Calculated properties

Within r2SCAN+SOC, Ti4CuAg (P4/mmm) is found to have a density of states N(E) averaged over approximately EF ± 0.2 eV of 0.555 states/eV per atom. LaPd2Sn (R-3m) was studied in r2SCAN, where its density of states N(E) averaged over approximately EF ± 0.2 eV equals 0.664 states/eV per atom, its average vF equals 5.047 10⁵ m/s, its isotropically averaged Drude plasma energy equals 5.185 eV, its Drude ħω_p (ab-plane component) equals 5.769 eV, its intraband plasma frequency ωp (E ∥ c) equals 3.754 eV and its direction-averaged ρλ equals 11.75 10⁻¹⁶ Ω m². rhombohedral Al2In3P2Sb3 (R3m) (keeping the Ga3Al2P2Sb3 lattice) was studied in rMS-RPBEl, where its density of states N(E) averaged over approximately EF ± 0.2 eV equals 0.101 states/eV per atom. CrB-type GaSc was studied in LDA, where its density of states N(E) averaged over approximately EF ± 0.2 eV equals 0.868 states/eV per atom and its average vF equals 3.084 10⁵ m/s.